When TlCs$_{2}$H$_{3}$F$_{6}$ (space group C2/m) is calculated with DFT-r2SCAN (remark: doubtful), the m$_{e}$* is 1.97 m_e.